At the PBEsol level, TaTiSi4 [Amm2] shows a density of states N(E) averaged over approximately EF ± 0.2 eV of 0.439 states/eV per atom, a direction-averaged Drude plasma frequency of 4.149 eV and a direction-averaged ρλ of 13.69 10⁻¹⁶ Ω m².
At the vdW-DF-cx level, rhombohedral Sr2IrGa intermetallic [R3m, rhombohedral] shows a density of states N(E) averaged over approximately EF ± 0.2 eV of 0.651 states/eV per atom.
According to PBEsol, tetragonal TiPtAl2 intermetallic [P4/mmm, tetragonal] (at the lattice parameters of TiNiAl2) has a density of states N(E) averaged over approximately EF ± 0.2 eV of 0.325 states/eV per atom, a Fermi velocity averaged over the Fermi surface of 3.963 10⁵ m/s, a direction-averaged Drude plasma frequency of 3.637 eV, an intraband plasma energy for polarisation parallel to the basal plane of 3.372 eV, a c-axis Drude plasma frequency of 4.116 eV and a direction-averaged ρλ of 19.48 10⁻¹⁶ Ω m².
At the r²SCAN level, Hf2N [I41/amd] (on the lattice of Ti2N) shows a density of states N(E) averaged over approximately EF ± 0.2 eV of 0.354 states/eV per atom.
At the HSE06 level, orthorhombic W3RhAl4 intermetallic [Cmmm, orthorhombic] shows a density of states N(E) averaged over approximately EF ± 0.2 eV of 0.385 states/eV per atom.
At the vdW-DF2 level, tetragonal Ti5Rh3 intermetallic [P4/mmm, tetragonal] shows a density of states N(E) averaged over approximately EF ± 0.2 eV of 0.899 states/eV per atom.
At the WC level, orthorhombic SrCaPt2Ga intermetallic [Imm2, orthorhombic] shows a density of states N(E) averaged over approximately EF ± 0.2 eV of 0.399 states/eV per atom.
At the PBEsol level, trigonal Ga3PSb2 [P3m1, trigonal] (+4.5% [0001]/[11-20] shear strain) shows a density of states N(E) averaged over approximately EF ± 0.2 eV of 0.051 states/eV per atom, an E(ε) − E(0) of 5.060 meV atom⁻¹ and a shear stress component of 1.403 GPa.